Computed values

With r²SCAN+rVV10, we obtain for rhombohedral GdZnON [R-3m] a largest atomic moment of 6.81 μB, a magnetisation of 0.00 T and a lead of parallel spins over the best other order of -5 meV per magnetic atom.

Calculations on orthorhombic CoFeVO4 [Imma] with r2SCAN yield a largest atomic moment of 3.53 μB, a magnetisation of 0.00 T and a lead of parallel spins over the best other order of -206 meV per magnetic atom.

With r2SCAN, we obtain for hollandite-type NaMn4O8 (remark: the magnetic order is undecided) a largest atomic moment of 2.85 μB, a magnetisation of 0.09 T, a size of the spin polarisation at Fermi level of 100 % and a lead of parallel spins over the best other order of -16 meV per magnetic atom.

Calculations on BiMnRuO6 [P42nm] with r2SCAN yield a largest atomic moment of 2.59 μB, a magnetisation of 0.00 T and a lead of parallel spins over the best other order of -20.6 meV per magnetic atom.

With r²SCAN+rVV10, we obtain for LiVF3 [Fddd] a largest atomic moment of 2.15 μB, a magnetisation of 0.00 T and a lead of parallel spins over the best other order of -164 meV per magnetic atom.

With r2SCAN, we obtain for NpNiB4 [I4/mmm] (remark: the magnetic order is undecided) a largest atomic moment of 3.37 μB, a magnetisation of 0.77 T and a size of the spin polarisation at Fermi level of 10 %.

With r2SCAN, we obtain for Mn2SnS4 [Cmmm] a largest atomic moment of 4.33 μB, a magnetisation of 0.00 T and a lead of parallel spins over the best other order of -94 meV per magnetic atom.

With r²SCAN+U+rVV10, we obtain for tetragonal SrCrHO2 [P4/mmm] a largest atomic moment of 2.15 μB, a magnetisation of 0.00 T and a lead of parallel spins over the best other order of -162 meV per magnetic atom.